compound & theory & remark & result \\
\hline
amorphous Si29Ga28In22Al21 oxide & r2SCAN+rVV10 & a learned potential made the glass & mass density 4.314 g/cm^3; elastic modulus 98.4 GPa; average cation coordination number 4.60; average bond distance 1.876 angstrom; formation energy per atom (E$_{form}$) -2.49 eV atom⁻¹ \\
amorphous In38Sn33Mg15Zn14 oxide & r2SCAN+rVV10 & a learned potential made the glass & mass density 6.210 g/cm^3; elastic modulus 117 GPa; average cation coordination number 5.41; average bond distance 2.092 angstrom; formation energy per atom (E$_{form}$) -1.89 eV atom⁻¹ \\
amorphous Sn46Zn32In22 oxide & r2SCAN+rVV10 & a learned potential made the glass & mass density 6.464 g/cm^3; elastic modulus 113 GPa; average cation coordination number 5.39; average bond distance 2.077 angstrom; formation energy per atom (E$_{form}$) -1.72 eV atom⁻¹ \\
amorphous Sn47In29Ga24 oxide & r2SCAN+rVV10 & a learned potential made the glass & mass density 6.479 g/cm^3; elastic modulus 125 GPa; average cation coordination number 5.55; average bond distance 2.062 angstrom; formation energy per atom (E$_{form}$) -1.82 eV atom⁻¹ \\
(TiO$_2$)$_{0.91}$(SiO$_2$)$_{0.09}$ glass & r2SCAN+rVV10 & a learned potential made the glass & mass density 3.774 g/cm^3; elastic modulus 127 GPa; average cation coordination number 5.50; average bond distance 1.915 angstrom; formation energy per atom (E$_{form}$) -3.25 eV atom⁻¹ \\
Ge$_8$Si$_{12}$Te$_{80}$ glass (at.%) & r2SCAN+rVV10 & a learned potential made the glass & mass density 5.152 g/cm^3; elastic modulus 18.1 GPa; mean number of nearest neighbours 2.47; average bond distance 2.663 angstrom; formation energy per atom (E$_{form}$) 0.0633 eV atom⁻¹ \\
Si$_{0.9}$Mg$_{0.1}$O$_{1.222}$N$_{0.452}$ glass & a learned potential & - & mass density 2.553 g/cm^3; number density 76.72 atoms/nm³; average cation coordination number 4.071 \\
non-crystalline Fe$_{52}$Co$_{13}$B$_{25}$C$_{10}$ (at.%) & r²SCAN & a learned potential made the glass & mass density 7.221 g/cm^3; mean number of nearest neighbours 11.5; average bond distance 2.362 angstrom; formation energy per atom (E$_{form}$) 0.0759 eV atom⁻¹ \\
(SiO$_2$)$_{0.475}$(TiO$_2$)$_{0.395}$(Ta$_2$O$_5$)$_{0.13}$ glass & r2SCAN+rVV10 & a learned potential made the glass & mass density 4.035 g/cm^3; elastic modulus 75.6 GPa; average cation coordination number 4.65; average bond distance 1.792 angstrom; formation energy per atom (E$_{form}$) -3.06 eV atom⁻¹ \\
In$_2$O$_3$–ZnO–Ga$_2$O$_3$ glass (35.9 mol% In$_2$O$_3$, 47.3 mol% ZnO, 16.8 mol% Ga$_2$O$_3$) & r2SCAN+rVV10 & a learned potential made the glass & mass density 6.171 g/cm^3; elastic modulus 106 GPa; average cation coordination number 4.95; average bond distance 2.060 angstrom; formation energy per atom (E$_{form}$) -1.76 eV atom⁻¹ \\
(SnO$_2$)$_{0.5}$(GeO$_2$)$_{0.3}$(ZnO)$_{0.2}$ glass & r2SCAN+rVV10 & a learned potential made the glass & mass density 5.842 g/cm^3; elastic modulus 110 GPa; average cation coordination number 5.27; average bond distance 1.990 angstrom; formation energy per atom (E$_{form}$) -1.70 eV atom⁻¹ \\
Sb$_5$Se$_{95}$ glass (at.%) & r2SCAN+rVV10 & a learned potential made the glass & mass density 4.295 g/cm^3; elastic modulus 11.7 GPa; mean number of nearest neighbours 2.07; average bond distance 2.402 angstrom; formation energy per atom (E$_{form}$) 0.0658 eV atom⁻¹ \\